Computed values

Task: estimate the BEEF-vdW result for substitutional Na in Au in Im-3m, no. 229 (1 in 32).
Answer: density of states N(E) averaged over approximately E_F ± 0.4 eV 0.275 states/eV per atom